Calculated properties

formula & space group & case & theory & ionization energy [eV] & measured \\
\hline
orthorhombic CKNS & - & (010) facet, 16.4 Å thick layer & DFT-PBEsol & 5.94 & - \\
ScGa2N3 & Cmc21 & (110) surface, 9.7 Å film & N12 & 4.56 & - \\
Pb₃SeSn₂Te₄ & No. 139 & (110) facet, 9.5 Å thick layer & r²SCAN+rVV10 & 4.34 & - \\
ordered Cd₀.₆Zn₀.₄S₀.₂Se₀.₈ & No. 160 & (11-20) facet, 8.3 Å thick layer & DFT-PBEsol & 5.76 & - \\
F₃In₂ & No. 12 & (110) facet, 8.2 Å thick layer & rVV10 & 5.48 & - \\
N₂OZr₂ & No. 139 & (101) facet, 11.3 Å thick layer & DFT-HSE06 & 5.51 & - \\
titanium(II) selenide (TiSe) & No. 187 & (11-20) facet, 6.7 Å thick layer & HISS & 4.11 & - \\
aluminium antimonide (AlSb) & No. 136 & (101) facet, 11.3 Å thick layer & DFT-HSE06 & 5.31 & AlSb (phase not stated): ionisation energy = 5.22 eV (photothreshold) \\
Cs₂MgSnTe₄ & No. 121 & (100) facet, 9.0 Å thick layer & TASK & 5.66 & - \\
Cs2TiF6 & Fm-3m & (110) surface, 9.5 Å film & DFT-HSE06 & 9.71 & - \\
MgS₈V₄ & No. 216 & (001) facet, 14.6 Å thick layer & HLE16 & 7.42 & - \\
CuBiO3 & - & (001) film, about 13 Å thick (on the ordered crystal's own axes), with P for the outermost Bi & DFT-PBEsol & 6.66 & - \\
anhydrous magnesium sulfate (MgSO₄) & No. 82 & (100) facet, 13.1 Å thick layer & DFT-HSE06 & 9.46 & - \\
Ba3In2Bi4 & - & (010) film, about 7 Å thick (on the ordered crystal's own axes), with Ga for the outermost In & DFT-PBEsol & 3.44 & - \\
S₂SnSr & No. 11 & (100) facet, 12.6 Å thick layer & DFT-HSE06 & 4.97 & - \\
As2OS2 & P1 & sheet, 2 layers & DFT (LDA) & 5.51 & - \\
InAl3As2Sb2 & P3m1 & (11-20) surface, 4.2 Å film & MS-B86bl & 5.38 & - \\
ordered Ga₀.₅Al₀.₅P₀.₅As₀.₅ & No. 156 & (11-20) facet, 5.9 Å thick layer & TASK & 5.81 & - \\
gallium monoselenide (GaSe) & - & Te at the Se position (site 1 of 3) in a sheet, substituted fraction x = 1/18 & HSEsol & 5.99 & - \\
Br₂HfS₂ & - & Te at the S position (site 2 of 2) in a sheet, substituted fraction x = 1/12 & DFT (LDA) & 6.06 & - \\
BaZnO2 & Pnma & (100) surface, 6.0 Å film & HISS+SOC & 4.52 & - \\
In5P2As3 & I-4m2 & (100) surface, 4.2 Å film & DFT-HSE06 & 5.53 & - \\
Ca₅O₆Zn & No. 12 & (010) facet, 5.0 Å thick layer & r²SCAN+D3(BJ) & 3.01 & - \\
calcium hafnium oxide (CaHfO₃) & No. 148 & (11-20) facet, 5.5 Å thick layer & DFT (LDA) & 6.24 & - \\